First-principles data

crystal; case; functional; remark; segregation energy from an interstitial site in bulk Mo (negative if bound) [eV]
B segregated at the Σ9 (221)[1-10] symmetric tilt grain boundary in bcc Mo; substituting for Mo 1.8 Å from the boundary plane, one solute atom per 0.89 nm²; DFT (r2SCAN); this method missed its lab check; -2.16